Simulation summary

ordered PtGe0.25Si0.75 [No. 6], cobalt at the platinum position (Co_Pt) (site 3 of 4), 1 out of 16
functional: r2SCAN+rVV10
DOS near EF (about ±0.4 eV): 0.245 states/eV per atom

Zr2NbCN2 [No. 44], chlorine at the nitrogen position (Cl_N) (site 2 of 2), 1 out of 10
functional: PBEsol
remark: doubtful: it relaxed to a cell whose proportions differ from the given one's by over 8%
DOS near EF (about ±0.4 eV): 0.368 states/eV per atom